Computed values

Q: What does r²SCAN+rVV10 give for Zn2Ga2Se5 in Pm (no spin)?
A: The V/N is 23.0 Å^3/atom.

Q: What does r²SCAN+rVV10 give for SnSc$_2$O$_5$ in P2$_1$/c?
A: The V/N is 11.6 Å^3/atom.

Task: estimate the r2SCAN meta-GGA result for SnCo$_2$BaN$_2$ in P-1.
Answer: V/N 18.5 Å^3/atom

Q: What does DFT (PBEsol) give for rock-salt ThC in Fm-3m?
A: The V/N is 18.6 Å^3/atom.